DFT results

* Sn₂AsTe (R-3m, no. 166), (11-20)-oriented surface, 4.2 Å thick film: v2-sregTM electronic density of states near the Fermi level (within about 0.2 eV) 0.301 states/eV per atom
* Ba₂Pd₄AuGe₃ (P-4m2, no. 115), neutral palladium-on-germanium antisite (4-fold site), pure-element reservoirs, 30-atom supercell: PET-OMAD-S (machine-learned potential) formation enthalpy 0.27 eV
* CuNi5Te8 (I-4m2), Mg substituting for Ni (4-fold site), 1 in 10: HSE06 hybrid DFT electronic density of states near the Fermi level (within about 0.4 eV) 0.492 states/eV per atom
* Cu₉Al₂Ge (P4/mmm, no. 123), antimony at the germanium position, 1 out of 4: vdW-DF2 substitution energy 0.38 eV
* HfTa₂NbC₄ (R3m, no. 160): PET-OMAD-S (machine-learned potential) second-order elastic constant C44 204.4 GPa, Poisson's ratio (Hill) 0.257, aggregate compressional wave velocity VP 6.274 km s⁻¹, transverse elastic wave velocity in the polycrystal 3.586 km s⁻¹, θD from elastic constants 529.5 K
* Zr₂BTe (P6₃/mmc, no. 194), (11-20)-oriented surface, 7.2 Å thick film: HSE06 hybrid DFT work function Φ 3.56 eV
* CoNi2, (001) film, about 12 Å thick ({111} on the underlying cubic axes), with Fe for the outermost Ni: DFT (PBEsol) work function Φ 5.32 eV
* CsIO₃ (Pmn2₁, no. 31): DFT (PBEsol) B0 24 GPa